Calculated properties

Compound & Symmetry & Case & Functional & Remark & Result \\
\hline
Ta₂V₂C₃ & P1̄ & Ta-site Nb, 1 of 10 replaced & HSE06 & - & density of states within about 0.4 eV of the Fermi level 0.364 states/eV per atom \\
Sr₉YAg₄Zn₂ & P1 & two dopants in close proximity & optPBE-vdW & - & density of states within about 0.4 eV of the Fermi level 0.890 states/eV per atom \\
Y₂Ni₂Cu₃ & C2/m & - & LDA & - & density of states within about 0.4 eV of the Fermi level 0.597 states/eV per atom \\
CoFeNiO₄ & Imma & Ni-site Pd, 1 of 4 replaced & PBEsol & doubtful & density of states within about 0.4 eV of the Fermi level 0.461 states/eV per atom; spin polarisation near the Fermi level -43.40 %; net spin moment of the cell 15.54 μB; largest spin moment on one atom 3.259 μB \\